DFT results

Formula & Space group & System & Functional & Remark & Result \\
\hline
Sr5Cu2O8 & I4/mmm & neutral O vacancy, 45-atom cell & r²SCAN+D3(BJ)-ATM & doubtful: the moment doesn't fit the electron count, so bands are partly filled on this k-mesh & net μ_spin per cell 1.778 Bohr magnetons; max. atomic spin moment ms 0.478 Bohr magnetons \\
Ti₆Bi₂P (titanium bismuth phosphide) & - & (10-10)-oriented film, about 12 Å thick (on the ordered crystal's own axes) & v2-sregTM & - & work function 4.05 eV \\